| compound | space group | method | remark | energy of mixing from SnO2 and ZrO2 in the Pa-3 structure [meV/atom] |
|---|---|---|---|---|
| monoclinic O4 Sn1 Zr1 | #14 | DFT (PBE) | doubtful: the cell and its end members may not have kept one structure | 45.50 |